Simulation summary

BaSr3Se3Te (#71) was studied in DFT-HSE06, where its computed band gap equals 2.72 eV. Within TASK, a sheet of Hf2ZrS2Se4 is found to have an ionization potential of 6.26 eV.